DFT results

According to r²SCAN, a Ga atom (bonded to 5 O; 2.88 Å from the defect) at interstitial H (charge -1; as a hydroxyl; nearest metals Ga at 2.3 Å, In at 2.7 Å, Ga at 2.9 Å, In at 2.9 Å and Ga at 2.9 Å) in amorphous In-Ga-Zn-O (In:Ga:Zn = 2:2:1) (remark: such values missed their lab check; a learned potential made the glass; metals trap two of the electrons, and in HSE06 such forms are almost never as stable as charge +1) has a gallium-71 quadrupolar coupling C_Q of -19.7 MHz and a quadrupole asymmetry parameter η of 0.65.

At the r²SCAN level, a Ga atom (bonded to 3 O; to 4 O without the defect; 2.42 Å from the defect) at an O vacancy holding one H (charge +1; as H on metal; the missing O was bonded to 2 Ga and 1 Zn; nearest metals Ga at 1.9 Å, Zn at 1.9 Å, Ga at 2.4 Å, Ga at 3.7 Å and Zn at 3.9 Å) in amorphous In-Ga-Zn-O (In:Ga:Zn = 1:3:2) (remark: such values missed their lab check; a learned potential made the glass) shows a gallium-71 quadrupolar coupling C_Q of 59.9 MHz and a quadrupole asymmetry parameter η of 0.42.

According to LAK on r2SCAN geometries, a Ga atom (bonded to 4 O; 3.63 Å from the defect) at interstitial H (charge +1; as a hydroxyl; nearest metals In at 2.5 Å, In at 2.5 Å, Zn at 2.6 Å, In at 2.7 Å and In at 2.7 Å) in amorphous InGaZnO4 with a low mass density of 4.75 g cm⁻³ (remark: such values missed their lab check; a learned potential made the glass) has a gallium-71 quadrupolar coupling C_Q of 21.3 MHz.

At the r²SCAN level, a Ga atom (bonded to 4 O; 3.73 Å from the defect) at an O vacancy holding two H (charge 0; as two H on metals; the missing O was bonded to 2 In, 1 Ga and 1 Zn; nearest metals In at 1.8 Å, Ga at 2.1 Å, Zn at 2.4 Å, In at 2.4 Å and In at 3.4 Å) in amorphous In-Ga-Zn-O (In:Ga:Zn = 2:3:1) (remark: such values missed their lab check; a learned potential made the glass) shows a gallium-71 quadrupolar coupling C_Q of -12.9 MHz and a quadrupole asymmetry parameter η of 0.56.

According to HSE06 on r2SCAN geometries, a Ga atom (bonded to 4 O and 1 H; to 5 O without the defect; 1.97 Å from the defect) at an O vacancy holding two H (charge 0; as two H on metals; the missing O was bonded to 4 Ga; nearest metals Ga at 1.8 Å, Ga at 2.1 Å, Ga at 2.2 Å, Ga at 2.3 Å and Ga at 3.2 Å) in amorphous Ga2O3 (remark: such values missed their lab check; a learned potential made the glass) has a gallium-71 quadrupolar coupling C_Q of 15.7 MHz.

At the r²SCAN level, a Ga atom (bonded to 5 O; 3.73 Å from the defect) at an O vacancy holding one H (charge -1; as H on metal; the missing O was bonded to 2 Ga and 2 Zn; nearest metals Ga at 1.3 Å, Zn at 1.8 Å, Zn at 2.0 Å, Zn at 3.1 Å and Ga at 3.6 Å) in amorphous In-Ga-Zn oxide (In:Ga:Zn = 1:3:6) (remark: such values missed their lab check; a learned potential made the glass; metals trap two of the electrons, and in HSE06 such forms are almost never as stable as charge +1; includes a lasting rearrangement of the glass) shows a gallium-71 quadrupolar coupling C_Q of 8.3 MHz and a quadrupole asymmetry parameter η of 0.61.

According to HSE06 on r2SCAN geometries, a Ga atom (bonded to 4 O at 1.81 to 1.89 Å) in amorphous In-Ga-Zn-O (In:Ga:Zn = 1:4:1) (defect-free, quenched sample 1) (remark: such values missed their lab check; a learned potential made the glass; the sign means little, as η is near 1) has a gallium-71 quadrupolar coupling C_Q of -15.9 MHz.

At the LAK on r2SCAN geometries level, a Ga atom (bonded to 4 O; 3.60 Å from the defect) at an O vacancy holding two H (charge 0; as two H on metals; the missing O was bonded to 2 In, 1 Ga and 1 Zn; nearest metals Ga at 2.2 Å, Zn at 2.2 Å, In at 2.2 Å, In at 2.3 Å and In at 3.6 Å) in amorphous In-Ga-Zn-O (In:Ga:Zn = 10:1:1) (remark: such values missed their lab check; a learned potential made the glass) shows a gallium-71 quadrupolar coupling C_Q of -15.1 MHz.

According to r²SCAN, a Ga atom (bonded to 4 O at 1.83 to 1.85 Å) in amorphous In-Ga-Zn-O (In:Ga:Zn = 1:1:2) (defect-free, quenched sample 1) (remark: such values missed their lab check; a learned potential made the glass; the sign means little, as η is near 1) has a gallium-71 quadrupolar coupling C_Q of 4.8 MHz and a quadrupole asymmetry parameter η of 0.92.

According to LAK on r2SCAN geometries, a Ga atom (bonded to 4 O; 3.46 Å from the defect) at an O vacancy (charge +2; the missing O was bonded to 2 In and 1 Ga; nearest metals In at 2.3 Å, Ga at 2.4 Å, In at 2.4 Å, In at 2.7 Å and Ga at 3.5 Å) in amorphous In-Ga-Zn-O (In:Ga:Zn = 2:1:1) (remark: such values missed their lab check; a learned potential made the glass; includes a lasting rearrangement of the glass) has a gallium-71 quadrupolar coupling C_Q of 17.9 MHz.

At the r²SCAN level, a Ga atom (bonded to 4 O; 2.88 Å from the defect) at interstitial H (charge +1; as a hydroxyl; nearest metals Zn at 2.4 Å, In at 2.5 Å, Ga at 2.6 Å, Ga at 2.9 Å and In at 2.9 Å) in amorphous In-Ga-Zn-O (In:Ga:Zn = 3:1:2) (remark: such values missed their lab check; a learned potential made the glass; includes a lasting rearrangement of the glass) shows a gallium-71 quadrupolar coupling C_Q of -13.7 MHz and a quadrupole asymmetry parameter η of 0.88.

At the HSE06 on r2SCAN geometries level, a Ga atom (bonded to 4 O; 3.11 Å from the defect) at an O vacancy holding one H (charge +1; as H on metal; the missing O was bonded to 2 Ga and 1 Zn; nearest metals Ga at 1.8 Å, Zn at 2.2 Å, Ga at 2.8 Å, Ga at 3.1 Å and Ga at 3.3 Å) in a-GaZnO (Ga:Zn = 2:1) (remark: such values missed their lab check; a learned potential made the glass) shows a gallium-71 quadrupolar coupling C_Q of -8.1 MHz.